First-principles data

Ca-Mg-Pt compound Ca₂MgPt₂ (Immm) by GGA-PBEsol (remark: not checked against measurements) => total Fermi surface area, summed over both spins 21.0 Å⁻², mean Fermi velocity v_F 7.17 ×10⁵ m/s, density of states at the Fermi level 0.435 states/(eV atom)
beta-N₄Si₃, substitutional As impurity at the Si site (As_Si), charge -2, spin 1/2, about C1 symmetry, nucleus: As with 2 N at 1.88 to 1.91 Å, part of the defect and with the most spin by HSE06 (remark: this charge is never the stable one; the isotropic part lacks core polarization; in a test radical the isotropic part was over 25% off the all-electron value) => smallest-magnitude principal value of the ⁷⁵As hyperfine tensor -114 MHz, intermediate-magnitude principal value of the ⁷⁵As hyperfine tensor -130 MHz, largest-magnitude principal value of the ⁷⁵As hyperfine tensor 621 MHz
1H-MoS₂ monolayer, free-standing, with two side-by-side S vacancies in the upper S plane and one Ag atom, adsorbed state reached from the upper face, periodic substrate layer of 79 atoms by r2SCAN+rVV10 => absolute HOMO level on the vacuum scale, atom side -5.14 eV, LUMO energy relative to the vacuum level on the atom's side -4.76 eV
Si(110) with one H on every top Si atom after H→Br exchange of 9.6 per nm², in-plane supercell area: 1.25 nm2 by r2SCAN+rVV10 (remark: a rebuilt layer, which a real surface needn't reach; this method missed its lab check on level shifts) => valence band edge of the top half of the slab, referenced to the vacuum level -5.79 eV, conduction band minimum of the slab's upper half relative to vacuum -4.67 eV
pristine monoclinic HfO₂(001), O atom (in ClMoO2; bonded to Mo) of reacted MoO2Cl2 (split into ClMoO2 (on Hf and O) and Cl (on Hf)), 0.95 nm⁻² coverage by r2SCAN+rVV10 (remark: the surface is metastable, as it has a lower form; other products may be lower) => O–Mo bond length 1.67 Å, vertical position with respect to the top non-H surface atom prior to adsorption 2.8 Å
alpha-Al₂O₃, interstitial Ir atom (Irᵢ), total magnetic moment 1 μB for q = 0 and 0 μB for q = -1, metastable configuration at q = 0 by HSE06 (remark: one charge is never the lowest (negative U); such values missed their lab check) => spectral width of the emission at T = 0 K (e⁻ capture, initial q = 0) 0.56 eV, FWHM at 0 K of the luminescence from hole capture by a centre of charge -1 0.60 eV
elementary step Ti(NH)Cl₂* → TiNCl₂* + H* at the N/Ti-terminated (100) surface of TiN by harmonic transition-state theory on RPBE//rev-vdW-DF2 => log10 k_fwd (s⁻¹) at 200 °C -0.6, log10 k_fwd (s⁻¹) at 300 °C 1.7, log10 k_fwd (s⁻¹) at 400 °C 3.2, log10 of the reverse rate constant in s⁻¹ at 300 °C, per site at unit coverages 7.3
the reaction NH3* → NH2* + H* on Ru(0001) precovered with 1.3 (EtCp) per nm², 1.59 nm² cell by rev-vdW-DF2 => N-H bond length in the transition state (breaking bond) 1.55 Å, ν_imag of the transition state (magnitude, slab frozen) 1138 cm⁻¹, net adsorbate charge at the transition state from Bader analysis -0.27 e, zero-point energy correction to the forward activation energy -0.25 eV
the aqueous cleavage of the Ge-Ge bond of Ge(GeH3)2F-GeH3 (a cluster model of germanium) by F⁻, 3 further explicit waters, etchant at 1 mol/L, associative path by ωB97M-V/SMD//B3LYP-D4 (remark: this method missed its lab check) => ΔG_RC relative to isolated reactants (T = 25 °C) 33.8 kJ/mol, free energy of intermediate 1 (adduct) at 25 °C with respect to the separated reactants 12.3 kJ/mol, relative free energy of the bond-cleaved second intermediate bearing a new group on its center (25 °C, sum of isolated reactants set to zero) 111.6 kJ/mol, Gibbs free energy of TS3 (H transfer) relative to the separated reactants at 25 °C 131.0 kJ/mol, Gibbs free energy change from the separated reactants to the product complex at 25 °C 23.0 kJ/mol
amorphous In-Ga oxide (In:Ga = 1:1), O atom (neighbours Ga at 1.83 Å (which has 4 O), Ga at 1.83 Å (4 O), In at 2.11 Å (6 O)), defect-free, quenched sample 1, 1 eV broadening, energy scale calibrated to ZnO's measured peak by LAK with a full core hole on r2SCAN geometries (remark: not checked against measurements; a learned potential made the glass) => oxygen K-edge photoabsorption cross section at peak 1 of 2 1.51 Mb, cross section at the 2nd of 2 maxima in the O K-edge NEXAFS 0.75 Mb
zinc indium gallium oxide (ZnInGaO₄) (R3m), substitutional Ce impurity at the In site (Ce_In) by r²SCAN => Bader charge on Ce for defect charge state q = +1 2.40 e
HCHO adsorbed on the clean NiSi(010) surface, indexed in the Pnma setting with b shortest, adsorbed without dissociation, 0.89/nm² by rev-vdW-DF2 (remark: not checked against measurements; the thin slab distorts; the surface is metastable, as it has a lower form) => E_ad (negative values indicate attraction to the surface) -2.42 eV
isolated neutral P–Ar diatomic system, lowest electronic state found, relative to the separated-atom limit by scalar-relativistic LDA (remark: not checked against measurements) => E_int at R = 1 Å 80.14 eV, E_int at R = 1.1 Å 51.79 eV, E_int at R = 1.2 Å 33.27 eV, E_int at R = 1.3 Å 21.42 eV, E_int at R = 1.4 Å 13.89 eV, E_int at R = 1.5 Å 9.119 eV
an adlayer of SiCl on Co(0001), 0.85 nm² cell by RPBE//rev-vdW-DF2 (remark: not checked against measurements; the program warned about an electronic state) => adlayer formation energy per adsorbate at 8.2 nm⁻², from SiH₄(g), HCl(g) and H₂(g) -1.25 eV
gaseous BiF5⁻, doublet, anion of: bismuth pentafluoride by ωB97X-D3(BJ) => shortest Bi–F bond length (central atom to ligand) 2.072 Å, maximum Bi–F distance (central atom to ligand) 2.090 Å, smallest fluorine–bismuth–fluorine angle 90 deg, largest fluorine–bismuth–fluorine bond angle 180 deg
gas-phase reaction Pt(CO)3(PF3) → Pt(CO)2(PF3) + CO by a collision-limit estimate on ωB97M(2)//PBE0-D3(BJ) (remark: not checked against measurements) => common logarithm of an upper bound on the high-pressure-limit rate constant in s⁻¹ at 200 °C 11.0, common logarithm of an upper bound on the high-pressure-limit rate constant in s⁻¹ at 300 °C 12.4